Computed values

formula; space group; theory; result; experimental value
Si2ON2; Cmc21; r2SCAN; "density 2.80 g/cm³; energy above competing phases -26 meV/atom; cohesive energy 6.18 eV/atom"; density 2.84 g/cm³ (sinoite, calculated from X-ray cell)
K6MgO4; P63mc; r2SCAN; "density 2.64 g/cm³; energy above competing phases -16 meV/atom; cohesive energy 3.16 eV/atom"; -
Ca2PbF8; C2/m; r2SCAN; "density 4.62 g/cm³; energy above competing phases 30 meV/atom; cohesive energy 4.53 eV/atom"; -
ScPd2Tl; Fm-3m; r2SCAN+rVV10; "density 10.90 g/cm³; cohesive energy 4.54 eV/atom; states at Fermi level 0.467 per eV per atom"; -